When a phosphorus-for-selenium substitution in cubic Tl3VSe4 [I-43m, no. 217] (substituted fraction x = 1/16) is calculated with DFT (PBEsol), the theoretical largest eigenvalue gap in the neighborhood of the Fermi level is 1.153 eV and the theoretical energy of the lowest unoccupied state relative to the highest occupied state is 0.000 eV. We ran DFT (PBE) on monoclinic ScInN2 [C2/m, no. 12] and found that its theoretical largest eigenvalue gap in the neighborhood of the Fermi level is 1.169 eV and its theoretical energy of the lowest unoccupied state relative to the highest occupied state is 1.169 eV. When a neutral vacant fluorine site in cubic rubidium calcium trifluoride (supercell of 40 atoms) is calculated with HSE06 hybrid DFT, the theoretical largest eigenvalue gap in the neighborhood of the Fermi level is 6.248 eV, the theoretical energy of the lowest unoccupied state relative to the highest occupied state is 1.391 eV, the net magnetic moment of the simulation cell (spin only) is 1 μ_B and the highest spin moment of any atom is 0.043 μ_B. Experimentally, undoped RbCaF3 (Pm-3m) has a band gap of 10.9 eV. We ran DFT (PBEsol) on a selenium-for-arsenic substitution (site 4 of 4) in triclinic GaAlAs2 [P1, no. 1] (substituted fraction x = 1/16) and found that its theoretical largest eigenvalue gap in the neighborhood of the Fermi level is 0.937 eV and its theoretical energy of the lowest unoccupied state relative to the highest occupied state is 0.000 eV.